crystal  case  functional  remark  result
adsorbate-free W(110) surface  ordered monolayer of the phosphonic acid C11H25O3P (R-PO(OH)2 → RPO3H* + ½ H2, R = undecyl), Γ = 4.04 molecules nm⁻², 2/cell  BEEF-vdW on rev-vdW-DF2 geometries  this kind of calculation missed its lab check; such changes were mostly too negative  WF shift vs. uncoated substrate -2.68 eV
adsorbate-free Mo(110) surface  ordered monolayer of the amine C6H7N (R-NH2 → RNH2*, R = phenyl), Γ = 4.77 molecules nm⁻², 2/cell  optB88-vdW on rev-vdW-DF2 geometries  this kind of calculation missed its lab check; such changes were mostly too negative; noisy by about 0.05 eV  WF shift vs. uncoated substrate -2.20 eV
adsorbate-free Ni(111) surface  ordered monolayer of the thiol C2H6S (R-SH → RS* + ½ H2, R = ethyl), Γ = 5.5 molecules nm⁻², 2/cell  BEEF-vdW on rev-vdW-DF2 geometries  this kind of calculation missed its lab check; such changes were mostly too negative  WF shift vs. uncoated substrate -1.51 eV
clean TiN(100)  ordered monolayer of the phosphonic acid C10H6F17O3P (R-PO(OH)2 → RPO3H* + ½ H2, R = 1H,1H,2H,2H-perfluorodecyl), Γ = 3.2 molecules nm⁻², 2/cell  rev-vdW-DF2  this kind of calculation missed its lab check; such changes were mostly too negative  WF shift vs. uncoated substrate 1.59 eV
adsorbate-free Ru(0001) surface  ordered monolayer of the amine C12H27N (R-NH2 → RNH2*, R = dodecyl), Γ = 4.54 molecules nm⁻², 2/cell  rev-vdW-DF2  this kind of calculation missed its lab check; such changes were mostly too negative  WF shift vs. uncoated substrate -2.85 eV
bare monoclinic HfO2(001)  ordered monolayer of the thiol C18H38S (R-SH → RS* + H*, R = octadecyl, H* on a surface anion), 3.79 molecules per nm², 1 per cell  BEEF-vdW on rev-vdW-DF2 geometries  this kind of calculation missed its lab check; such changes were mostly too negative  work function shift relative to the uncoated surface, from the vacuum potential step in the absence of band bending -1.13 eV
clean anatase TiO2(101) surface  ordered monolayer of the thiol C10H5F17S (R-SH → RS* + H*, R = 1H,1H,2H,2H-perfluorodecyl, H* on a surface anion), Γ = 2.58 molecules nm⁻², 1/cell  optB88-vdW on rev-vdW-DF2 geometries  this kind of calculation missed its lab check; such changes were mostly too negative; protons moved, so the layer isn't quite the equation's product  work function shift relative to the uncoated surface, from the vacuum potential step in the absence of band bending -0.64 eV
adsorbate-free Co(0001) surface  ordered monolayer of the carboxylic acid C9H18O2 (R-COOH → RCOO* + ½ H2, R = octyl), Γ = 3.81 molecules nm⁻², 1/cell  rev-vdW-DF2  this kind of calculation missed its lab check; such changes were mostly too negative  WF shift vs. uncoated substrate -1.41 eV
adsorbate-free Cu(100) surface  ordered monolayer of the phosphonic acid C8H19O3P (R-PO(OH)2 → RPO3* + H2, R = octyl), Γ = 3.94 molecules nm⁻², 1/cell  rev-vdW-DF2  this kind of calculation missed its lab check; such changes were mostly too negative  WF shift vs. uncoated substrate -0.10 eV
bare (0001) surface of α-Al2O3  ordered monolayer of the phosphonic acid C2H7O3P (R-PO(OH)2 → RPO3H* + H*, R = ethyl, H* on a surface anion), Γ = 2.56 molecules nm⁻², 1/cell  rev-vdW-DF2  this kind of calculation missed its lab check; such changes were mostly too negative; protons moved, so the layer isn't quite the equation's product; includes a rearrangement of the surface  work function shift relative to the uncoated surface, from the vacuum potential step in the absence of band bending -0.47 eV
bare Ta(110)  ordered monolayer of the phosphonic acid C18H39O3P (R-PO(OH)2 → RPO3H* + ½ H2, R = octadecyl), 4.35 molecules per nm², 1 per cell  r2SCAN+rVV10 on rev-vdW-DF2 geometries  this kind of calculation missed its lab check; such changes were mostly too negative  WF shift vs. uncoated substrate -2.67 eV
β-Si3N4(0001) surface with 6.0 OH/nm² and 6.0 NH/nm²  ordered monolayer of the silanetriol C4H12O3Si (O-H* + R-Si(OH)3 → O-Si(OH)2R* + H2O, R = butyl), Γ = 2 molecules nm⁻², 1/cell  BEEF-vdW on rev-vdW-DF2 geometries  this kind of calculation missed its lab check; such changes were mostly too negative; the silanes aren't cross-linked  work function shift relative to the uncoated surface, from the vacuum potential step in the absence of band bending -0.34 eV
bare m-WO3(001) surface  ordered monolayer of the thiol C11H24OS (R-SH → RS* + H*, R = 11-hydroxyundecyl, H* on a surface anion), Γ = 3.69 molecules nm⁻², 2/cell  r2SCAN+rVV10 on rev-vdW-DF2 geometries  this kind of calculation missed its lab check; such changes were mostly too negative; protons moved, so the layer isn't quite the equation's product  work function shift relative to the uncoated surface, from the vacuum potential step in the absence of band bending -1.42 eV
OH-terminated α-quartz SiO2(0001) with 9.7 geminal OH groups per nm²  ordered monolayer of the aminosilane C15H35NOSi (O-H* + R-SiMe2(NMe2) → O-SiMe2R* + HNMe2, R = 11-hydroxyundecyl), Γ = 3.25 molecules nm⁻², 2/cell  r2SCAN+rVV10 on rev-vdW-DF2 geometries  this kind of calculation missed its lab check; such changes were mostly too negative  work function shift relative to the uncoated surface, from the vacuum potential step in the absence of band bending -0.93 eV
bare wurtzite ZnO(10-10)  ordered monolayer of the phosphonic acid C12H27O3P (R-PO(OH)2 → RPO3H* + H*, R = dodecyl, H* on a surface anion), 3.98 molecules per nm², 2 per cell  r2SCAN+rVV10 on rev-vdW-DF2 geometries  this kind of calculation missed its lab check; such changes were mostly too negative; a proton has passed between the heads, so the equation gives their average form  work function shift relative to the uncoated surface, from the vacuum potential step in the absence of band bending 0.00 eV
adsorbate-free Pt(111) surface  ordered monolayer of the thiol C4H10S (R-SH → RS* + ½ H2, R = butyl), Γ = 3.75 molecules nm⁻², 1/cell  r2SCAN+rVV10 on rev-vdW-DF2 geometries  this kind of calculation missed its lab check; such changes were mostly too negative  WF shift vs. uncoated substrate -2.06 eV
Si(111) with a full monolayer of atomic H in atop positions  ordered monolayer of the alkene C14H12 (Si-H* + R-CH=CH2 → Si-CH2CH2R*, R = biphenyl-4-yl), Γ = 3.13 molecules nm⁻², 2/cell  BEEF-vdW on rev-vdW-DF2 geometries  this kind of calculation missed its lab check; such changes were mostly too negative  work function shift relative to the uncoated surface, from the vacuum potential step in the absence of band bending -0.36 eV
clean Cu2O(111)  ordered monolayer of the thiol C6HF5S (R-SH → RS* + H*, R = pentafluorophenyl, H* on a surface anion), Γ = 2.15 molecules nm⁻², 2/cell  optB88-vdW on rev-vdW-DF2 geometries  this kind of calculation missed its lab check; such changes were mostly too negative; a non-stoichiometric surface may be more stable; includes a rearrangement of the surface  work function shift relative to the uncoated surface, from the vacuum potential step in the absence of band bending -0.07 eV
adsorbate-free Ir(111) surface  ordered monolayer of the phosphonic acid C8H19O3P (R-PO(OH)2 → RPO3H* + ½ H2, R = octyl), Γ = 3.93 molecules nm⁻², 1/cell  optB88-vdW on rev-vdW-DF2 geometries  this kind of calculation missed its lab check; such changes were mostly too negative; noisy by about 0.05 eV  WF shift vs. uncoated substrate -2.03 eV